Computed values

Compound	Case	Method	Remark	Isotropic hyperfine parameter a for ²⁷Al [MHz]	Axial hyperfine coupling constant b of ²⁷Al with A∥ = a + 2b [MHz]
theta-alumina	oxygen–aluminum divacancy, charge -2, spin 1/2, on the Al site with 4 O at a mean 1.77 Å and the O site with 3 Al at a mean 1.83 Å, about Cs symmetry, nucleus: Al with 6 O at 1.81 to 2.08 Å, part of the defect, 7.49 Å from the atom with the most spin	HSE06	the isotropic part lacks core polarization	0.36	0.05